Simulation summary

Calculations on Ho₂Cu₂In (space group P4/mbm) with DFT-r2SCAN yield a highest lattice vibrational frequency of 186 cm⁻¹, a first moment of the normalized phonon density of states of 109 cm⁻¹, an equivalent Debye temperature for the first phonon frequency moment of 209 K, a max. phononic bandgap width of 25 cm⁻¹, a zero-point energy (ZPE) of 20.2 meV per atom and a gravimetric heat capacity at constant volume (298 K) of 0.213 J g⁻¹ K⁻¹.
Calculations on CsMnF₄·2H₂O (space group C2/c) with r2SCAN+U yield a highest lattice vibrational frequency of 3521 cm⁻¹, a highest long-wavelength LO phonon frequency ω_LO of 3521 cm⁻¹, a first moment of the normalized phonon density of states of 750 cm⁻¹, an equivalent Debye temperature for the first phonon frequency moment of 1439 K, a max. phononic bandgap width of 1723 cm⁻¹ and a zero-point energy (ZPE) of 139.5 meV per atom.
With DFT-r2SCAN, we obtain for Ca₅NbN₄F₂ (space group Amm2) (remark: has imaginary modes; may be too low, without LO-TO splitting) a highest lattice vibrational frequency of 781 cm⁻¹.
Calculations on Y₃RuO₇ (space group Amm2) with DFT-r2SCAN yield a highest lattice vibrational frequency of 816 cm⁻¹, a first moment of the normalized phonon density of states of 337 cm⁻¹, an equivalent Debye temperature for the first phonon frequency moment of 646 K, a max. phononic bandgap width of 0 cm⁻¹, a zero-point energy (ZPE) of 62.6 meV per atom and a gravimetric heat capacity at constant volume (298 K) of 0.449 J g⁻¹ K⁻¹.
With DFT-r2SCAN, we obtain for YbPdH₃ (space group Pm-3m) a highest lattice vibrational frequency of 1378 cm⁻¹, a first moment of the normalized phonon density of states of 526 cm⁻¹, an equivalent Debye temperature for the first phonon frequency moment of 1010 K, a max. phononic bandgap width of 207 cm⁻¹, a zero-point energy (ZPE) of 97.9 meV per atom and a gravimetric heat capacity at constant volume (298 K) of 0.271 J g⁻¹ K⁻¹.
With r2SCAN+rVV10, we obtain for Ga4Sb3As (space group I-42m) a highest lattice vibrational frequency of 256 cm⁻¹, a highest long-wavelength LO phonon frequency ω_LO of 256 cm⁻¹, a first moment of the normalized phonon density of states of 155 cm⁻¹, an equivalent Debye temperature for the first phonon frequency moment of 298 K, a max. phononic bandgap width of 9 cm⁻¹ and a zero-point energy (ZPE) of 28.9 meV per atom.
Calculations on YBiO4 (space group P21/c) with DFT-r2SCAN yield a highest lattice vibrational frequency of 678 cm⁻¹, a highest long-wavelength LO phonon frequency ω_LO of 678 cm⁻¹, a first moment of the normalized phonon density of states of 325 cm⁻¹, an equivalent Debye temperature for the first phonon frequency moment of 623 K, a max. phononic bandgap width of 0 cm⁻¹ and a zero-point energy (ZPE) of 60.4 meV per atom.
With r2SCAN+rVV10, we obtain for HgCd₃Te₄ (space group P-4m2) a highest lattice vibrational frequency of 163 cm⁻¹, a highest long-wavelength LO phonon frequency ω_LO of 163 cm⁻¹, a first moment of the normalized phonon density of states of 97 cm⁻¹, an equivalent Debye temperature for the first phonon frequency moment of 186 K, a max. phononic bandgap width of 0 cm⁻¹ and a zero-point energy (ZPE) of 18.0 meV per atom.